When As3GeHg2PSn [P1] is calculated with PBEsol, the volume is 26 Å³ per atom.

We ran r²SCAN on Ba5Zn6 [P-6m2] and found that its volume is 31 Å³ per atom.

We ran LDA on Au3Ca6CuPd2 [Cmmm] and found that its volume is 21 Å³ per atom.

We ran r2SCAN+rVV10 on Pb2Se3Sn2Te [Cm] and found that its volume is 29 Å³ per atom.

When C16Ca7Mg [Fmmm] is calculated with HSE06, the volume is 17 Å³ per atom.

We ran PBEsol on ordered PbSe0.4Te0.6 [I4/mmm] and found that its volume is 31 Å³ per atom.

We ran r2SCAN+rVV10 on In2SSe2 [C2/m] and found that its volume is 27 Å³ per atom.

When FeCu2Al4 [I4/mmm] is calculated with EAM (force field), the volume is 15 Å³ per atom.

When Sr2TaNO3 [Cmcm] is calculated with HSE06, the volume is 15 Å³ per atom.

We ran GFN1-xTB (tight binding) on Al3As2GaNP [Cm] and found that its volume is 19 Å³ per atom.

When MgFe2 [P63/mmc] is calculated with PBEsol, the volume is 13 Å³ per atom.

We ran EAM (force field) on CoCu2Ni [R3m] and found that its volume is 11 Å³ per atom.